r2SCAN predicts that Na2ZnHfSeS3 (space group Cm) has an average Hf-site bond length (4 nearest neighbors) of 2.429 angstrom.